DFT results

Cd$_5$Al$_2$Te$_8$ in I-4m2 by r2SCAN -> depth of absorption at 30.4 nm by TDDFT 38.6 nm, depth of absorption at 58.4 nm by TDDFT 35.7 nm, reflectance at 30.4 nm by TDDFT 0.10 %, reflectance at 58.4 nm by TDDFT 1.54 %
Co$_2$Ge$_3$O$_8$ in Pmn2$_1$ by HSE06 -> calculated least direct gap 3.57 eV, calculated band gap with spin-orbit coupling 3.57 eV
ScAlCO in R-3m, temperature: 600, bands: hse06, carriers: electrons, doping: 19 by AMSET without the carriers' screening of phonons (r²SCAN's bands fitted to HSE06's, with spin-orbit coupling) -> mobility of electrons at 600 K by AMSET 29 cm²/(V s), mobility of electrons at 600 K by AMSET along the second-best axis 41 cm²/(V s), share of polar phonons in the pure crystal's scattering of electrons at 600 K 98 %, rate at which polar phonons scatter electrons in the pure crystal at 600 K 118.3 per ps, mobility with 10¹⁹ electrons per cm³ at 600 K by AMSET 24 cm²/(V s), conductivity with 10¹⁹ electrons per cm³ at 600 K by AMSET 39 S/cm
(100)-oriented Zr$_4$Cu$_2$In$_5$ surface in P2/m by r2SCAN -> surface energy 1.20 J/m²
(121)-oriented PdSnSe$_2$ surface in Pmn2$_1$ by r²SCAN+rVV10 -> surface energy 0.71 J/m²
NaErTe$_2$ in R-3m by HSE06 (remark: 4f levels left out) -> calculated least direct gap 3.07 eV
LaMoO4 in C2/c by HSE06 -> net moment 0.00 μB per atom
Ge$_2$WO$_5$ in P2$_1$/c by r²SCAN+rVV10 -> volume 15.7 Å³ per atom
(10-11)-oriented Rb$_3$TeSe$_2$ surface in P-62m by r²SCAN+rVV10 (remark: may be polar) -> surface energy 0.30 J/m²
ordered Zr$_{0.75}$Ti$_{0.25}$O$_2$ in I-42m by r²SCANh -> electronic permittivity 4.97, lowest optical vibration at Γ 106 cm⁻¹, highest vibration at Γ, with the longitudinal shift 814 cm⁻¹
Pb2PtO6 in P42/mnm by HSE06 -> calculated band gap 0.85 eV
(101)-oriented Zr$_2$Ge surface in I4/mcm by PBEsol -> work function 3.47 eV